Computed values

rVV10 predicts that CuScSe2 (Pmm2) (at 0.5 GPa) has a ρ of 4.643 g/cc, an average distance from each atom to its closest neighbor of 2.577 Å and a ⟨d$_{NN}$⟩ (Sc site, 8-fold coordination) of 2.799 Å. In experiments on CuScSe2 (trigonal, P-3) at ambient pressure, the density is 5.39 g/cm³ (X-ray).
r2SCAN meta-GGA gives Zn$_{5}$HgCdSe$_{7}$ (R3m, rhombohedral) a ρ of 5.783 g/cc, an average distance from each atom to its closest neighbor of 2.477 Å, an a-axis lattice constant of 4.091 Å, a cell length c of 70.90 Å and a ⟨d$_{NN}$⟩ (Se site, 4-fold coordination) of 2.517 Å.